Simulation summary

## clean (-111) face of ZrO2 in the monoclinic phase, surface Zr atom (bonded to 6 O, and to O of the adsorbate; 1.3 Å below the adsorbate-free surface's top heavy atom) beside intact adsorbed CO2, adsorbed at a surface density of 0.75 × 10¹⁴ per cm²
r2SCAN+rVV10 results
smallest bond length d(Zr–O): 2.12 Å
largest bond length d(Zr–O): 2.25 Å
Zr–O bond length to the adsorbate: 2.22 Å